Calculated properties

second transition state in the aqueous cleavage of the Si-F bond of Si(SiH3)3-F (a cluster model of silicon after a halogen's etch) by acid hydrolysis with H3O⁺, 4 further explicit waters, etchant at 1 mol/L, associative path; at this point: Si-F breaks and H transfer | ωB97M-V/SMD//B3LYP-D4 | Wiberg bond order (WBO) of the silicon–fluorine bond to the leaving group: 0.14 | partial charge on the central Si from IAO population analysis: 0.42 e | IAO charge on the leaving F: -0.60 e